First-principles data

[PET-OMat-S (machine-learned potential)] rhombohedral Ru4Sc3V (R-3m), -0.75% biaxial strain parallel to (0001): strain energy per atom = 1.177 meV per atom, ⟨σ∥⟩ (tension positive) = -1.608 GPa
[DFT (PBEsol)] CaCd2P2 (P-3m1), -2% biaxial strain in the (0001) plane: strain energy per atom = 8.912 meV per atom, ⟨σ∥⟩ (tension positive) = -3.202 GPa
[DFT (PBEsol)] monoclinic ordered In0.375Ga0.5Al0.125As (Pm), +2% biaxial strain parallel to (010): strain energy per atom = 7.591 meV per atom, ⟨σ∥⟩ (tension positive) = 2.481 GPa
[EAM (force field)] Ti2FeCo2 (Immm), -2% uniaxial strain along [001]: strain energy per atom = 2.504 meV per atom, applied uniaxial stress (σ > 0 for tension) = -2.789 GPa
[rev-vdW-DF2] MoO3 (Cmcm), -1% uniaxial strain along [010]: strain energy per atom = 0.288 meV per atom, applied uniaxial stress (σ > 0 for tension) = -0.279 GPa
[SevenNet-0 (machine-learned potential)] PtNi7 (P-6m2), +1.5% uniaxial strain along [11-20], other dimensions held: strain energy per atom = 2.509 meV per atom, applied uniaxial stress (σ > 0 for tension) = 4.554 GPa
[DFT (PBEsol)] monoclinic ScTaO4 (scandium tantalate) (P2_1), [100]–[010] shear strain: +4.5%: strain energy per atom = 9.871 meV per atom, σ_shear = 6.470 GPa
[DFT (r2SCAN)] chalcopyrite silver aluminum sulfide, under biaxial strain of +2% in the (100) plane, other dimensions fixed: strain energy per atom = 7.392 meV per atom, ⟨σ∥⟩ (tension positive) = 2.747 GPa